Ti$_{3}$Ru (110) [Fm$\bar{3}$m], 11.0 Å thick film by DFT (PBEsol) => density of states within about 0.2 eV of the Fermi energy 1.600 states/eV per atom, spin polarisation in the vicinity of the Fermi level -4.10 %, highest spin moment of any atom 0.713 Bohr magnetons